DFT results

(11-20)-oriented Sc2 Zn2 Zr3 surface in R3m, 4.8 Å thin film | r2SCAN+SOC | WF 3.64 eV
Mg6Bi2N in Fm-3m | LAK (remark: doubtful) | D(E) averaged from about 0.4 eV below to about 0.4 eV above EF 0.316 states/eV per atom
Mo1 Nb5 Sn2 in P-4m2, vanadium incorporated on the niobium sublattice (site 1 of 2), doped with 10% vanadium | r²SCAN | lattice parameter a 5.236 Å | cell parameter along the c axis 5.242 Å | avg. dopant–NN distance (14 neighbors) 3.029 Å | relative change in volume per atom -1.520 %
Ca2 Fe3 La1 O9 in P-3m1 | SevenNet-l3i5 (machine-learned potential) | volume 11.6 Å³/atom
(101)-oriented B2 Hf2 Mn1 surface in P4/mbm, 7.3 Å thin film | HSE06 | total magnetic moment per atom 0.39 μB/atom
Ba2Cu3O5 in Immm, (010) surface, 7.9 Å film | HSE06 (remark: doubtful: it includes the strain energy of another functional's geometry) | specific surface energy 0.64 J m⁻²
Pd1 Se4 Sn1 in C2/m, isolated sheet, 4-layer stack | r²SCAN | theoretical bandgap energy 0.47 eV
Ti4Ru5Sn in P4/mmm | MACE-MPA-0 (machine-learned potential) | enthalpy of formation -0.64 eV/atom
Pd12AuBi3 in P4/mmm, Ni substituting for Pd (site 2 of 5), 1 in 24 | BEEF-vdW | D(E) averaged from about 0.4 eV below to about 0.4 eV above EF 0.589 states/eV per atom
IrZn2Ge in P63/mmc, (0001) surface, 12.3 Å film | HSE06 | D(E) averaged from about 0.2 eV below to about 0.2 eV above EF 0.165 states/eV per atom
ScAgTiSeS3 in C2/m | PBEsol | enthalpy of formation -1.24 eV/atom
S5 Se1 Te1 Zn7 in R3m, neutral sulfur interstitial, 42-atom cell, chemical potentials of the pure elements | PET-OMat-S (machine-learned potential) | defect formation enthalpy ΔHf 1.08 eV